{"compound": "ZrO₂ (Pca2₁) doped with Ce at 12.5% of the cation sublattice", "system": "ε = +2% (biaxial), (001) film, Zr₂₈Ce₄O₆₄ SQS supercell, uniform P reversal, oxygen moving across the cation planes via a Pbcm structure", "method": "r2SCAN", "remark": "the same calculation in r2SCAN+rVV10 missed its lab check; real films switch at far lower fields", "intrinsic coercive field for forward switching, from the steepest slope of the energy path [MV/cm]": 13.7, "intrinsic coercive field from the maximum slope of the switching path, backward [MV/cm]": 13.7}
{"compound": "wurtzite polymorph of Zn₀.₆₇Mg₀.₃₃O with Se substituting for 8.33 of every 100 anions", "system": "σ = 0, Zn₃₂Mg₁₆O₄₄Se₄ SQS (one configuration), homogeneous P reversal, wurtzite → h-BN-like → inverted wurtzite", "method": "PBEsol", "remark": "the same calculation in r2SCAN+rVV10 missed its lab check; real films switch at far lower fields", "intrinsic coercive field for forward switching, from the steepest slope of the energy path [MV/cm]": 21.0, "intrinsic coercive field from the maximum slope of the switching path, backward [MV/cm]": 18.6}
{"compound": "ZrO₂ (Pca2₁) doped with Ti at 12.5% of the cation sublattice", "system": "ε = 0% (biaxial), (111) film, Zr₂₈Ti₄O₆₄ SQS supercell, uniform P reversal, oxygen moving across the cation planes via a Pbcm structure", "method": "r2SCAN+rVV10", "remark": "this method missed its lab check; real films switch at far lower fields", "intrinsic coercive field for forward switching, from the steepest slope of the energy path [MV/cm]": 11.7, "intrinsic coercive field from the maximum slope of the switching path, backward [MV/cm]": 12.0}
{"compound": "ZrO₂:Nd (Pca2₁, 6.25% cation-site substitution, 1.56% of O sites vacant for charge balance)", "system": "ε = +2% (biaxial), (111) film, Zr₃₀Nd₂O₆₃ SQS supercell, uniform P reversal, oxygen moving across the cation planes via a Pbcm structure", "method": "PBEsol", "remark": "the same calculation in r2SCAN+rVV10 missed its lab check; real films switch at far lower fields", "intrinsic coercive field for forward switching, from the steepest slope of the energy path [MV/cm]": 16.5, "intrinsic coercive field from the maximum slope of the switching path, backward [MV/cm]": 15.3}
{"compound": "cadmium-doped wurtzite ZnS (25% of cation sites)", "system": "σ = 0, Zn₃₆Cd₁₂S₄₈ SQS (one configuration), homogeneous P reversal, wurtzite → h-BN-like → inverted wurtzite", "method": "r2SCAN+rVV10", "remark": "this method missed its lab check; real films switch at far lower fields", "intrinsic coercive field for forward switching, from the steepest slope of the energy path [MV/cm]": 33.7, "intrinsic coercive field from the maximum slope of the switching path, backward [MV/cm]": 33.3}
{"compound": "Pca2₁ ZrO₂ with an uncompensated oxygen-vacancy concentration of 1.56% of the O sublattice", "system": "biaxially strained (0%) (111) film, Zr₃₂O₆₃ cell, single-domain reversal with O anions crossing the cation planes, through the Pbcm structure", "method": "r2SCAN+rVV10", "remark": "this method missed its lab check; real films switch at far lower fields", "intrinsic coercive field for forward switching, from the steepest slope of the energy path [MV/cm]": 13.4, "intrinsic coercive field from the maximum slope of the switching path, backward [MV/cm]": 13.5}
{"compound": "HfO₂:Gd (Pca2₁, 6.25% cation-site substitution, 1.56% of O sites vacant for charge balance)", "system": "(001) film, -1% biaxial strain, Hf₃₀Gd₂O₆₃ SQS cell, homogeneous polarization switching via the tetragonal phase", "method": "PBEsol", "remark": "the same calculation in r2SCAN+rVV10 missed its lab check; the tetragonal structure is distorted; real films switch at far lower fields", "intrinsic coercive field for forward switching, from the steepest slope of the energy path [MV/cm]": 18.9, "intrinsic coercive field from the maximum slope of the switching path, backward [MV/cm]": 9.8}
{"compound": "polar o-phase Hf₀.₅Zr₀.₅O₂ (Pca2_1) doped with Sr on 3.12% of cation sites, with 1.56% of the O sites vacant for charge compensation and a further 1.56% vacant uncompensated", "system": "fully relaxed, one Zr₁₆Hf₁₅SrO₆₂ SQS, uniform switching through the tetragonal P4_2/nmc structure", "method": "r2SCAN", "remark": "the same calculation in r2SCAN+rVV10 missed its lab check; real films switch at far lower fields", "intrinsic coercive field for forward switching, from the steepest slope of the energy path [MV/cm]": 9.9, "intrinsic coercive field from the maximum slope of the switching path, backward [MV/cm]": 7.4}
{"compound": "polar orthorhombic (Pca21) Hf0.5Zr0.5O2", "system": "(011) film at -3% biaxial strain, one quasi-random Hf16Zr16O64 cell, uniform polarization reversal with oxygen crossing the cation planes, through Pbcm", "method": "r2SCAN", "remark": "the same calculation in r2SCAN+rVV10 missed its lab check; real films switch at far lower fields", "intrinsic coercive field for forward switching, from the steepest slope of the energy path [MV/cm]": 18.5, "intrinsic coercive field from the maximum slope of the switching path, backward [MV/cm]": 18.9}
{"compound": "Hf₀.₅Zr₀.₅O₂:Er (Pca2₁, 6.25% cation-site substitution, 1.56% of O sites vacant for charge balance)", "system": "(111) film, +2% biaxial strain, Hf₁₅Zr₁₅Er₂O₆₃ SQS cell, homogeneous polarization switching via the tetragonal phase", "method": "PBEsol", "remark": "the same calculation in r2SCAN+rVV10 missed its lab check; real films switch at far lower fields", "intrinsic coercive field for forward switching, from the steepest slope of the energy path [MV/cm]": 7.1, "intrinsic coercive field from the maximum slope of the switching path, backward [MV/cm]": 6.8}
{"compound": "wurtzite polymorph of Zn₀.₆₇Mg₀.₃₃O with S substituting for 2.08 of every 100 anions", "system": "σ = 0, Zn₃₂Mg₁₆O₄₇S SQS (one configuration), homogeneous P reversal, wurtzite → h-BN-like → inverted wurtzite", "method": "r2SCAN", "remark": "the same calculation in r2SCAN+rVV10 missed its lab check; real films switch at far lower fields", "intrinsic coercive field for forward switching, from the steepest slope of the energy path [MV/cm]": 13.6, "intrinsic coercive field from the maximum slope of the switching path, backward [MV/cm]": 12.8}
{"compound": "charge-compensated Al/Y co-doped polar orthorhombic HfO₂ (Pca2_1) with Al on 3.12% and Y on 3.12% of cation sites and vacancies on 1.56% of O sites", "system": "fully relaxed, one Hf₃₀AlYO₆₃ SQS, uniform switching through the tetragonal P4_2/nmc structure", "method": "PBEsol", "remark": "the same calculation in r2SCAN+rVV10 missed its lab check; the tetragonal structure is distorted; real films switch at far lower fields", "intrinsic coercive field for forward switching, from the steepest slope of the energy path [MV/cm]": 17.8, "intrinsic coercive field from the maximum slope of the switching path, backward [MV/cm]": 14.5}
{"compound": "Hf₀.₇₅Zr₀.₂₅O₂:Mg (Pca2₁, 3.12% cation-site substitution, 1.56% of O sites vacant for charge balance)", "system": "zero stress, one Hf₂₃Zr₈MgO₆₃ SQS supercell, coherent switching, oxygen moving across the cation planes, Pbcm pathway", "method": "PBEsol", "remark": "the same calculation in r2SCAN+rVV10 missed its lab check; real films switch at far lower fields", "intrinsic coercive field for forward switching, from the steepest slope of the energy path [MV/cm]": 16.7, "intrinsic coercive field from the maximum slope of the switching path, backward [MV/cm]": 16.9}
{"compound": "polar Pca2₁ phase of Hf₀.₅Zr₀.₅O₂ with 3.12 cat.% Sc and F on 1.56% of anion sites", "system": "fully relaxed, one Zr₁₆Hf₁₅ScO₆₃F SQS, uniform switching through the tetragonal P4_2/nmc structure", "method": "r2SCAN", "remark": "the same calculation in r2SCAN+rVV10 missed its lab check; real films switch at far lower fields", "intrinsic coercive field for forward switching, from the steepest slope of the energy path [MV/cm]": 14.4, "intrinsic coercive field from the maximum slope of the switching path, backward [MV/cm]": 13.6}
{"compound": "polar orthorhombic (Pca21) HfO2 with Nd on 6.25% of the cation sites and compensating vacancies on 1.56% of the O sites", "system": "(001) film at -2% biaxial strain, one quasi-random Hf30Nd2O63 cell, uniform polarization reversal with the polar and spacer layers swapping roles", "method": "r2SCAN+rVV10", "remark": "this method missed its lab check; real films switch at far lower fields", "intrinsic coercive field for forward switching, from the steepest slope of the energy path [MV/cm]": 15.6, "intrinsic coercive field from the maximum slope of the switching path, backward [MV/cm]": 7.8}
{"compound": "Hf₀.₅Zr₀.₅O₂:Sr (Pca2₁, 3.12% cation-site substitution, 1.56% of O sites vacant for charge balance)", "system": "(001) epitaxial film, biaxial strain of -3%, alloy modelled by one Zr₁₆Hf₁₅SrO₆₃ SQS, spatially uniform switching where the spacer layers turn polar and the polar layers turn into spacers", "method": "r2SCAN+rVV10", "remark": "this method missed its lab check; real films switch at far lower fields", "intrinsic coercive field for forward switching, from the steepest slope of the energy path [MV/cm]": 12.7, "intrinsic coercive field from the maximum slope of the switching path, backward [MV/cm]": 10.7}
{"compound": "HfO₂ (Pca2₁) doped with Ce at 6.25% of the cation sublattice", "system": "ε = +3% (biaxial), (001) film, Hf₃₀Ce₂O₆₄ SQS supercell, uniform P reversal, oxygen moving across the cation planes via a Pbcm structure", "method": "LDA", "remark": "the same calculation in r2SCAN+rVV10 missed its lab check; real films switch at far lower fields", "intrinsic coercive field for forward switching, from the steepest slope of the energy path [MV/cm]": 15.3, "intrinsic coercive field from the maximum slope of the switching path, backward [MV/cm]": 15.4}
{"compound": "HfO₂:Gd (Pca2₁, 12.5% cation-site substitution, 3.12% of O sites vacant for charge balance)", "system": "ε = 0% (biaxial), (001) film, Hf₂₈Gd₄O₆₂ SQS supercell, uniform P reversal, oxygen moving across the cation planes via a Pbcm structure", "method": "r2SCAN", "remark": "the same calculation in r2SCAN+rVV10 missed its lab check; real films switch at far lower fields", "intrinsic coercive field for forward switching, from the steepest slope of the energy path [MV/cm]": 21.3, "intrinsic coercive field from the maximum slope of the switching path, backward [MV/cm]": 31.8}
{"compound": "HfO₂:Sc (Pca2₁, 6.25% cation-site substitution, 1.56% of O sites vacant for charge balance)", "system": "ε = +1% (biaxial), (111) film, Hf₃₀Sc₂O₆₃ SQS supercell, uniform P reversal, oxygen moving across the cation planes via a Pbcm structure", "method": "r2SCAN", "remark": "the same calculation in r2SCAN+rVV10 missed its lab check; real films switch at far lower fields", "intrinsic coercive field for forward switching, from the steepest slope of the energy path [MV/cm]": 19.6, "intrinsic coercive field from the maximum slope of the switching path, backward [MV/cm]": 19.3}
{"compound": "wz-AlN:Ca,Ge with 16.7% Ca and 16.7% Ge as percentages of all cation sites", "system": "σ = 0, Al₃₂Ca₈Ge₈N₄₈ SQS (one configuration), homogeneous P reversal, wurtzite → h-BN-like → inverted wurtzite", "method": "r2SCAN", "remark": "the same calculation in r2SCAN+rVV10 missed its lab check; real films switch at far lower fields", "intrinsic coercive field for forward switching, from the steepest slope of the energy path [MV/cm]": 37.8, "intrinsic coercive field from the maximum slope of the switching path, backward [MV/cm]": 36.7}
{"compound": "wurtzite GaN with Zn on 8.33% of the cation sites and Sn on 8.33% of the cation sites", "system": "stress-free, one quasi-random Ga40Zn4Sn4N48 cell, uniform polarization reversal through the layered hexagonal structure", "method": "LDA", "remark": "the same calculation in r2SCAN+rVV10 missed its lab check; real films switch at far lower fields", "intrinsic coercive field for forward switching, from the steepest slope of the energy path [MV/cm]": 35.1, "intrinsic coercive field from the maximum slope of the switching path, backward [MV/cm]": 34.6}
{"compound": "Hf₀.₅Zr₀.₅O₂:Lu (Pca2₁, 6.25% cation-site substitution, 1.56% of O sites vacant for charge balance)", "system": "ε = -2% (biaxial), (111) film, Hf₁₅Zr₁₅Lu₂O₆₃ SQS supercell, uniform P reversal, oxygen moving across the cation planes via a Pbcm structure", "method": "r2SCAN", "remark": "the same calculation in r2SCAN+rVV10 missed its lab check; real films switch at far lower fields", "intrinsic coercive field for forward switching, from the steepest slope of the energy path [MV/cm]": 16.9, "intrinsic coercive field from the maximum slope of the switching path, backward [MV/cm]": 15.7}
{"compound": "HfO₂ (Pca2₁) doped with Ce at 12.5% of the cation sublattice", "system": "ε = 0% (biaxial), (001) film, Hf₂₈Ce₄O₆₄ SQS supercell, uniform P reversal, oxygen moving across the cation planes via a Pbcm structure", "method": "r2SCAN+rVV10", "remark": "this method missed its lab check; real films switch at far lower fields", "intrinsic coercive field for forward switching, from the steepest slope of the energy path [MV/cm]": 16.2, "intrinsic coercive field from the maximum slope of the switching path, backward [MV/cm]": 16.1}
{"compound": "HfO₂:Ba (Pca2₁, 6.25% cation-site substitution, 3.12% of O sites vacant for charge balance)", "system": "ε = +2% (biaxial), (111) film, Hf₃₀Ba₂O₆₂ SQS supercell, uniform P reversal, oxygen moving across the cation planes via a Pbcm structure", "method": "r2SCAN", "remark": "the same calculation in r2SCAN+rVV10 missed its lab check; real films switch at far lower fields", "intrinsic coercive field for forward switching, from the steepest slope of the energy path [MV/cm]": 16.3, "intrinsic coercive field from the maximum slope of the switching path, backward [MV/cm]": 16.8}